Simulation summary

At the LAK level, Sc3OsC4 (space group C2/m) (crystal structure from r²SCAN, cell edges b, c, a in order of increasing length) shows a product of bulk resistivity and electron mean free path ρ_0λ (constant λ, conductivity averaged over directions) of 26.0 ×10⁻¹⁶ Ω m².
At the r2SCAN level, C15 CuBe2 (remark: not checked against measurements) shows a product of bulk resistivity and electron mean free path, ρ₀λ, for constant mean free path of 13.3 ×10⁻¹⁶ Ω m².
At the HSE06 level, LaPt2B (space group P6222) (r2SCAN structure) shows a ρ₀λ product along a (constant mean free path approximation) of 36.9 ×10⁻¹⁶ Ω m², a ρ₀λ product along c (constant mean free path approximation) of 25.5 ×10⁻¹⁶ Ω m² and a product of bulk resistivity and electron mean free path ρ_0λ (constant λ, conductivity averaged over directions) of 32.1 ×10⁻¹⁶ Ω m².
According to r2SCAN, YPt2Sn (space group P63/mmc) (DFT-r2SCAN optimised crystal structure) has a ρ₀λ product along a (constant mean free path approximation) of 12.0 ×10⁻¹⁶ Ω m², a ρ₀λ product along c (constant mean free path approximation) of 26.4 ×10⁻¹⁶ Ω m² and a product of bulk resistivity and electron mean free path ρ_0λ (constant λ, conductivity averaged over directions) of 14.7 ×10⁻¹⁶ Ω m².
According to r²SCAN+SOC, ZrIr (space group Cmcm) (remark: not checked against measurements) has a ρ₀λ product along a (constant mean free path approximation) of 9.92 ×10⁻¹⁶ Ω m², a (ρ₀λ)_b, constant mean free path of 53.9 ×10⁻¹⁶ Ω m², a ρ₀λ product along c (constant mean free path approximation) of 22.1 ×10⁻¹⁶ Ω m² and a directionally averaged resistivity–mean free path product, constant-λ approximation of 18.2 ×10⁻¹⁶ Ω m².
According to r2SCAN, YPd (space group Cmcm) (remark: not checked against measurements) has a ρ₀λ product along a (constant mean free path approximation) of 12.2 ×10⁻¹⁶ Ω m², a (ρ₀λ)_b, constant mean free path of 22.7 ×10⁻¹⁶ Ω m², a ρ₀λ product along c (constant mean free path approximation) of 8.71 ×10⁻¹⁶ Ω m² and a directionally averaged resistivity–mean free path product, constant-λ approximation of 12.5 ×10⁻¹⁶ Ω m².
According to r²SCAN+SOC, titanium diantimonide (space group I4/mcm) (DFT-r2SCAN optimised crystal structure) has a ρ₀λ product along a (constant mean free path approximation) of 80.4 ×10⁻¹⁶ Ω m², a ρ₀λ product along c (constant mean free path approximation) of 59.6 ×10⁻¹⁶ Ω m² and a product of bulk resistivity and electron mean free path ρ_0λ (constant λ, conductivity averaged over directions) of 72.0 ×10⁻¹⁶ Ω m².
According to r2SCAN, Hf3Sb (space group I-4) (DFT-r2SCAN optimised crystal structure) has a ρ₀λ product along a (constant mean free path approximation) of 62.1 ×10⁻¹⁶ Ω m², a ρ₀λ product along c (constant mean free path approximation) of 29.8 ×10⁻¹⁶ Ω m² and a product of bulk resistivity and electron mean free path ρ_0λ (constant λ, conductivity averaged over directions) of 45.6 ×10⁻¹⁶ Ω m².
According to LAK, SnTaS2 (space group P63/mmc) (DFT-r2SCAN optimised crystal structure) has a ρ₀λ product along a (constant mean free path approximation) of 17.5 ×10⁻¹⁶ Ω m², a ρ₀λ product along c (constant mean free path approximation) of 63.6 ×10⁻¹⁶ Ω m² and a product of bulk resistivity and electron mean free path ρ_0λ (constant λ, conductivity averaged over directions) of 23.0 ×10⁻¹⁶ Ω m².
According to r²SCAN+SOC, La4Rh3 (space group I-43d) (DFT-r2SCAN optimised crystal structure) has a product of bulk resistivity and electron mean free path, ρ₀λ, for constant mean free path of 26.0 ×10⁻¹⁶ Ω m².
According to r²SCAN+SOC, Sc2Au2Sn (space group P4/mbm) (r2SCAN structure) has a ρ₀λ product along a (constant mean free path approximation) of 46.2 ×10⁻¹⁶ Ω m², a ρ₀λ product along c (constant mean free path approximation) of 8.79 ×10⁻¹⁶ Ω m² and a product of bulk resistivity and electron mean free path ρ_0λ (constant λ, conductivity averaged over directions) of 19.1 ×10⁻¹⁶ Ω m².
At the LAK level, gamma-zirconium monohydride (DFT-r2SCAN optimised crystal structure) shows a ρ₀λ product along a (constant mean free path approximation) of 23.4 ×10⁻¹⁶ Ω m², a ρ₀λ product along c (constant mean free path approximation) of 8.63 ×10⁻¹⁶ Ω m² and a product of bulk resistivity and electron mean free path ρ_0λ (constant λ, conductivity averaged over directions) of 14.9 ×10⁻¹⁶ Ω m².
At the LAK level, A15 Mo3Sn (space group Pm-3n) (remark: not checked against measurements) shows a product of bulk resistivity and electron mean free path, ρ₀λ, for constant mean free path of 9.83 ×10⁻¹⁶ Ω m².
At the HSE06 level, CaAuAl (space group Pnma) (r2SCAN-relaxed structure, b < a < c) shows a ρ₀λ product along a (constant mean free path approximation) of 26.8 ×10⁻¹⁶ Ω m², a (ρ₀λ)_b, constant mean free path of 16.8 ×10⁻¹⁶ Ω m², a ρ₀λ product along c (constant mean free path approximation) of 19.6 ×10⁻¹⁶ Ω m² and a product of bulk resistivity and electron mean free path ρ_0λ (constant λ, conductivity averaged over directions) of 20.3 ×10⁻¹⁶ Ω m².
According to PBEsol, Ba3Pt4Al4 (space group Cmcm) (r2SCAN-relaxed structure, b < a < c) has a ρ₀λ product along a (constant mean free path approximation) of 25.8 ×10⁻¹⁶ Ω m², a (ρ₀λ)_b, constant mean free path of 36.4 ×10⁻¹⁶ Ω m², a ρ₀λ product along c (constant mean free path approximation) of 23.5 ×10⁻¹⁶ Ω m² and a product of bulk resistivity and electron mean free path ρ_0λ (constant λ, conductivity averaged over directions) of 27.6 ×10⁻¹⁶ Ω m².
According to HSE06, La2C2Cl (space group C2/c) (crystal structure from r²SCAN, cell edges b, c, a in order of increasing length) has a product of bulk resistivity and electron mean free path ρ_0λ (constant λ, conductivity averaged over directions) of 41.5 ×10⁻¹⁶ Ω m².
At the LAK level, LaRh2B2C (space group I4/mmm) (DFT-r2SCAN optimised crystal structure) shows a ρ₀λ product along a (constant mean free path approximation) of 12.8 ×10⁻¹⁶ Ω m², a ρ₀λ product along c (constant mean free path approximation) of 22.3 ×10⁻¹⁶ Ω m² and a product of bulk resistivity and electron mean free path ρ_0λ (constant λ, conductivity averaged over directions) of 14.9 ×10⁻¹⁶ Ω m².
According to r2SCAN, TiNi2Cu (space group Pmmn) (r2SCAN-optimized geometry with lattice parameters a < c < b) has a ρ₀λ product along a (constant mean free path approximation) of 9.03 ×10⁻¹⁶ Ω m², a (ρ₀λ)_b, constant mean free path of 10.1 ×10⁻¹⁶ Ω m², a ρ₀λ product along c (constant mean free path approximation) of 22.1 ×10⁻¹⁶ Ω m² and a product of bulk resistivity and electron mean free path ρ_0λ (constant λ, conductivity averaged over directions) of 11.7 ×10⁻¹⁶ Ω m².
At the r2SCAN level, Ca2Ni3Ge2 (space group Pmma) (crystal structure from r²SCAN, cell edges b, c, a in order of increasing length) shows a ρ₀λ product along a (constant mean free path approximation) of 17.7 ×10⁻¹⁶ Ω m², a (ρ₀λ)_b, constant mean free path of 12.4 ×10⁻¹⁶ Ω m², a ρ₀λ product along c (constant mean free path approximation) of 74.7 ×10⁻¹⁶ Ω m² and a product of bulk resistivity and electron mean free path ρ_0λ (constant λ, conductivity averaged over directions) of 19.9 ×10⁻¹⁶ Ω m².
At the r²SCAN+SOC level, CaMgPb (space group Pnma) (r2SCAN-relaxed structure, b < a < c) (remark: its Fermi surface is small, so slight doping could change this greatly) shows a ρ₀λ product along a (constant mean free path approximation) of 212 ×10⁻¹⁶ Ω m², a (ρ₀λ)_b, constant mean free path of 151 ×10⁻¹⁶ Ω m², a ρ₀λ product along c (constant mean free path approximation) of 125 ×10⁻¹⁶ Ω m² and a product of bulk resistivity and electron mean free path ρ_0λ (constant λ, conductivity averaged over directions) of 155 ×10⁻¹⁶ Ω m².
According to HSE06, B2 ScAu (DFT-r2SCAN optimised crystal structure) (remark: the lattice has imaginary phonons at 295 K in one or more functionals) has a product of bulk resistivity and electron mean free path, ρ₀λ, for constant mean free path of 9.27 ×10⁻¹⁶ Ω m².
According to r²SCAN+SOC, vasilite (Pd16S7) (DFT-r2SCAN optimised crystal structure) has a product of bulk resistivity and electron mean free path, ρ₀λ, for constant mean free path of 29.7 ×10⁻¹⁶ Ω m².
At the r²SCAN+SOC level, La2InSi2 (space group Pbam) (relaxed using the r2SCAN functional, c the shortest axis and b the longest) shows a ρ₀λ product along a (constant mean free path approximation) of 67.4 ×10⁻¹⁶ Ω m², a (ρ₀λ)_b, constant mean free path of 48.9 ×10⁻¹⁶ Ω m², a ρ₀λ product along c (constant mean free path approximation) of 18.1 ×10⁻¹⁶ Ω m² and a product of bulk resistivity and electron mean free path ρ_0λ (constant λ, conductivity averaged over directions) of 33.1 ×10⁻¹⁶ Ω m².
At the PBEsol level, ScRe2O6 (space group P21/c) (crystal structure from r²SCAN, cell edges b, c, a in order of increasing length) shows a product of bulk resistivity and electron mean free path ρ_0λ (constant λ, conductivity averaged over directions) of 27.1 ×10⁻¹⁶ Ω m².
At the PBEsol level, rutile niobium dioxide (DFT-r2SCAN optimised crystal structure) (remark: the lattice has imaginary phonons at 295 K in one or more functionals) shows a ρ₀λ product along a (constant mean free path approximation) of 17.6 ×10⁻¹⁶ Ω m², a ρ₀λ product along c (constant mean free path approximation) of 6.05 ×10⁻¹⁶ Ω m² and a product of bulk resistivity and electron mean free path ρ_0λ (constant λ, conductivity averaged over directions) of 10.8 ×10⁻¹⁶ Ω m².
According to HSE06, orthorhombic YPdAl (r2SCAN-relaxed structure, b < a < c) has a ρ₀λ product along a (constant mean free path approximation) of 18.9 ×10⁻¹⁶ Ω m², a (ρ₀λ)_b, constant mean free path of 16.9 ×10⁻¹⁶ Ω m², a ρ₀λ product along c (constant mean free path approximation) of 26.4 ×10⁻¹⁶ Ω m² and a product of bulk resistivity and electron mean free path ρ_0λ (constant λ, conductivity averaged over directions) of 20.0 ×10⁻¹⁶ Ω m².
At the r2SCAN level, ScPtGe (space group Pnma) (r2SCAN structure, axes b < a < c) shows a ρ₀λ product along a (constant mean free path approximation) of 20.9 ×10⁻¹⁶ Ω m², a (ρ₀λ)_b, constant mean free path of 11.4 ×10⁻¹⁶ Ω m², a ρ₀λ product along c (constant mean free path approximation) of 29.0 ×10⁻¹⁶ Ω m² and a product of bulk resistivity and electron mean free path ρ_0λ (constant λ, conductivity averaged over directions) of 17.6 ×10⁻¹⁶ Ω m².
According to r²SCAN+SOC, rock-salt YBi (space group Fm-3m) (r2SCAN structure) (remark: without dispersion, so weakly bound layers or chains may lie too far apart) has a product of bulk resistivity and electron mean free path, ρ₀λ, for constant mean free path of 60.0 ×10⁻¹⁶ Ω m².
At the r2SCAN level, BaZn2Si2 (space group I4/mmm) (DFT-r2SCAN optimised crystal structure) shows a ρ₀λ product along a (constant mean free path approximation) of 25.3 ×10⁻¹⁶ Ω m², a ρ₀λ product along c (constant mean free path approximation) of 38.6 ×10⁻¹⁶ Ω m² and a product of bulk resistivity and electron mean free path ρ_0λ (constant λ, conductivity averaged over directions) of 28.6 ×10⁻¹⁶ Ω m².
At the r²SCAN+SOC level, YTe2 (space group P4/nmm) (r2SCAN structure) (remark: without dispersion, so weakly bound layers or chains may lie too far apart) shows a ρ₀λ product along a (constant mean free path approximation) of 19.4 ×10⁻¹⁶ Ω m², a ρ₀λ product along c (constant mean free path approximation) of 7350 ×10⁻¹⁶ Ω m² and a product of bulk resistivity and electron mean free path ρ_0λ (constant λ, conductivity averaged over directions) of 29.0 ×10⁻¹⁶ Ω m².
At the LAK level, Y2CuGe6 (space group Amm2) (r2SCAN structure, axes b < a < c) shows a ρ₀λ product along a (constant mean free path approximation) of 23.1 ×10⁻¹⁶ Ω m², a (ρ₀λ)_b, constant mean free path of 21.3 ×10⁻¹⁶ Ω m², a ρ₀λ product along c (constant mean free path approximation) of 37.8 ×10⁻¹⁶ Ω m² and a product of bulk resistivity and electron mean free path ρ_0λ (constant λ, conductivity averaged over directions) of 25.7 ×10⁻¹⁶ Ω m².
According to HSE06, Cs (space group Fm-3m) (r2SCAN structure) has a product of bulk resistivity and electron mean free path, ρ₀λ, for constant mean free path of 31.6 ×10⁻¹⁶ Ω m².